Computed values

Nb3S4 (P63/m), V substituting for Nb, 1 in 12 by r²SCAN+SOC (remark: doubtful: it includes the strain energy of another functional's geometry) => substitution energy 0.47 eV
rhombohedral In₃Se₄ (#166), Al_In (3-fold site), 1-in-12 replacement by rVV10 => substitution energy -0.45 eV
rhombohedral Pb₄SnSeTe₄ (#166), Ga_Sn, 1-in-4 replacement by optPBE-vdW (remark: doubtful: it includes the strain energy of another functional's geometry) => substitution energy 0.55 eV
LaFI₂, Y_La in a sheet, 1-in-9 replacement by PET-OMat-S+D3(BJ) (machine-learned potential) => substitution energy 0.59 eV
hexagonal Sr₃BSbO₃ (#194), Se_Sb, 1-in-6 replacement by BEEF-vdW (remark: doubtful: it includes the strain energy of another functional's geometry) => substitution energy -0.11 eV
AuAg2 (Fddd), Cd substituting for Ag (next to 8 Ag and 4 Au), 1 in 16 by LDA (remark: doubtful: it includes the strain energy of another functional's geometry) => substitution energy -0.41 eV
monoclinic Pt₂SSe₂Te (#8), N_S (site 1 of 2), 1-in-6 replacement by r²SCAN (remark: doubtful: it includes the strain energy of another functional's geometry) => substitution energy 3.75 eV
tetragonal Co₂HfSi₂ (#139), Ir_Hf, 1-in-5 replacement by HSE06 (remark: doubtful: it includes the strain energy of another functional's geometry) => substitution energy 3.63 eV